Simulation summary

PET-OMat-S (machine-learned potential) run on cubic Li3TaSe4 (#215) finished: wavenumber of the lowest-lying optical phonon at the Brillouin zone centre (negative if imaginary) = 53.57 1/cm
HSE06 run on α-ThSi2-type LaGe2 (I41/amd) finished: wavenumber of the lowest-lying optical phonon at the Brillouin zone centre (negative if imaginary) = 64.32 1/cm
r2SCAN run on 8H-carborundum, +1.5% uniaxial deformation along [1-100] finished: wavenumber of the lowest-lying optical phonon at the Brillouin zone centre (negative if imaginary) = 114.0 1/cm, mean clamped-ion dielectric constant = 6.623, mean long-wavelength refractive index = 2.574 [observed: unstrained SiC (phase not stated): electronic permittivity 6.7 (approximate); unstrained SiC (α, P63mc): refractive index 2.55]
r2SCAN run on tetragonal aluminium niobate (#119), initialized in the I-4m2 phase finished: wavenumber of the lowest-lying optical phonon at the Brillouin zone centre (negative if imaginary) = 175.1 1/cm, mean clamped-ion dielectric constant = 4.539, mean long-wavelength refractive index = 2.131, birefringence Δn (ne − no) = 0.009
SevenNet-l3i5 (machine-learned potential) run on BaMg2As2O8 (R-3) finished: wavenumber of the lowest-lying optical phonon at the Brillouin zone centre (negative if imaginary) = 66.19 1/cm
BLYP+D3 run on rock-salt calcia (#225), (110) in-plane biaxial strain of -1% finished: wavenumber of the lowest-lying optical phonon at the Brillouin zone centre (negative if imaginary) = 286.0 1/cm
PBEsol run on orthorhombic Y4CS2 (#65) finished: wavenumber of the lowest-lying optical phonon at the Brillouin zone centre (negative if imaginary) = 121.1 1/cm, electron-phonon coupling constant λ = 0.249, electronic mean free path at T = 300 K = 7.426 nm
HSE06 run on tetragonal Ir4NbV3 (#139) finished: wavenumber of the lowest-lying optical phonon at the Brillouin zone centre (negative if imaginary) = 68.60 1/cm
r2SCAN+D3(BJ)-ATM run on cubic monocalcium silicate perovskite (#221) finished: wavenumber of the lowest-lying optical phonon at the Brillouin zone centre (negative if imaginary) = 238.0 1/cm, mean clamped-ion dielectric constant = 3.546, mean long-wavelength refractive index = 1.883, birefringence Δn (ne − no) = 0.000 [observed: CaSiO3 (wollastonite, P-1): refractive index 1.632 (at 589 nm, single listed value), size of the birefringence 0.014 (single crystal, at 589 nm)]
Stillinger-Weber (force field) run on orthorhombic ordered Hg0.75Zn0.25Se0.5Te0.5 (#38) finished: wavenumber of the lowest-lying optical phonon at the Brillouin zone centre (negative if imaginary) = 42.94 1/cm
PBEsol run on rhombohedral cadmium carbodiimide (#166), +1.5% uniaxial deformation along [11-20] finished: wavenumber of the lowest-lying optical phonon at the Brillouin zone centre (negative if imaginary) = 182.3 1/cm, mean clamped-ion dielectric constant = 4.611, mean long-wavelength refractive index = 2.147
rVV10 run on triclinic ordered AlTe0.75Se0.25At (#1), at p = 1 GPa finished: wavenumber of the lowest-lying optical phonon at the Brillouin zone centre (negative if imaginary) = 25.96 1/cm
PBEsol run on monoclinic ordered Mg0.5Zn0.5S0.25Te0.75 (#6) finished: wavenumber of the lowest-lying optical phonon at the Brillouin zone centre (negative if imaginary) = 34.24 1/cm
PBEsol run on monoclinic Zr2CoSi2 (#12), uniaxial strain ∥ [100]: -3%, transverse dimensions constant finished: wavenumber of the lowest-lying optical phonon at the Brillouin zone centre (negative if imaginary) = 107.1 1/cm
PBEsol run on Y2ScInN4 (Cmmm), +2.4% biaxial strain in the (001) plane finished: wavenumber of the lowest-lying optical phonon at the Brillouin zone centre (negative if imaginary) = -36.84 1/cm
PET-OMat-S (machine-learned potential) run on cubic V2MoIr (#225) finished: wavenumber of the lowest-lying optical phonon at the Brillouin zone centre (negative if imaginary) = 149.9 1/cm
r2SCAN run on Cs2Al2P2S (C2/m), -1% biaxial strain in the (001) plane finished: wavenumber of the lowest-lying optical phonon at the Brillouin zone centre (negative if imaginary) = 51.15 1/cm
HSE06 run on orthorhombic Hf2ZrGa3 (#65) finished: wavenumber of the lowest-lying optical phonon at the Brillouin zone centre (negative if imaginary) = 115.7 1/cm
PET-OMat-S (machine-learned potential) run on tetragonal BaFe2PAs (#107), +1.5% uniaxial deformation along [100] finished: wavenumber of the lowest-lying optical phonon at the Brillouin zone centre (negative if imaginary) = 89.08 1/cm
PBEsol run on hexagonal NbVP (#189) finished: wavenumber of the lowest-lying optical phonon at the Brillouin zone centre (negative if imaginary) = 138.3 1/cm
PET-MAD-S 1.6 (machine-learned potential) run on tetragonal Zr2Ti3MoC6 (#123) finished: wavenumber of the lowest-lying optical phonon at the Brillouin zone centre (negative if imaginary) = 96.18 1/cm
PBEsol run on cubic strontium scandate (#227) finished: wavenumber of the lowest-lying optical phonon at the Brillouin zone centre (negative if imaginary) = 150.2 1/cm, mean clamped-ion dielectric constant = 4.175, mean long-wavelength refractive index = 2.043, birefringence Δn (ne − no) = 0.000
r2SCAN run on trigonal ordered Sc1.5Ga0.5YN3 (#156), at the lattice parameters of Sc3In2GaN6 finished: wavenumber of the lowest-lying optical phonon at the Brillouin zone centre (negative if imaginary) = 56.83 1/cm, mean clamped-ion dielectric constant = 6.085, mean long-wavelength refractive index = 2.467, birefringence Δn (ne − no) = -0.009
PBEsol run on scheelite zirconium orthogermanate, (001) in-plane biaxial strain of +3% finished: wavenumber of the lowest-lying optical phonon at the Brillouin zone centre (negative if imaginary) = 160.8 1/cm, mean clamped-ion dielectric constant = 5.098, mean long-wavelength refractive index = 2.258, birefringence Δn (ne − no) = -0.079